First-principles data

HSE06 predicts that In6NP4As (space group R3, No. 146) (-1% equibiaxial strain in (0001)) has a calculated band gap Eg of 0.51 eV.

r2SCAN0 gives Al4P2AsSb (space group R3m) (at 4 GPa) a calculated band gap Eg of 1.48 eV.

PBEsol predicts that MnCo2Al (space group Fm-3m) has a calculated band gap Eg of 0.00 eV.

HSE06 gives Cu2InAlSe3S (space group P1, No. 1) a calculated band gap Eg of 1.64 eV.